Calculated properties

TASK predicts that NaLi2Ca3Mg3SbAs2Te3 [P3m1] has a calculated excess of the least direct gap over the band gap in TASK of 0.67 eV.
TASK predicts that Y2Se3 [No. 167] has a calculated excess of the least direct gap over the band gap in TASK of 0.25 eV.
TASK predicts that Ga2MoO6 [No. 136] has a calculated excess of the least direct gap over the band gap in TASK of 0.00 eV.
TASK predicts that GaHSe [No. 131] has a calculated excess of the least direct gap over the band gap in TASK of 0.24 eV.
TASK predicts that γ-LiBO2 has a calculated excess of the least direct gap over the band gap in TASK of 0.14 eV.
TASK gives alpha-ZrNCl a calculated excess of the least direct gap over the band gap in TASK of 0.00 eV.
TASK gives ZrSnO4 [Cmmm] a calculated excess of the least direct gap over the band gap in TASK of 0.00 eV.
TASK predicts that alpha-GeS has a calculated excess of the least direct gap over the band gap in TASK of 0.00 eV.